Si, N–S defect pair (N_Si–S_Si), charge 0, C3v symmetry, local vibrational mode: the only one, 2-fold degenerate by HSE06 at r2SCAN's lattice → harmonic mode frequency ω (64-site supercell, Brillouin zone sampled at one point) 685 1/cm